rev-vdW-DF2 predicts that the band of the Zn-C stretch of CH2 bonded to C and Zn (one mode per cell) at the reacting site after the step ZnEt2 → ZnEt* + Et* on clean Ru(0001) surface (1.0 nm² cell) (remark: such values missed their lab check in r2SCAN+rVV10; the product may have lower forms) has a vibrational frequency in the harmonic approximation of 494 cm^-1.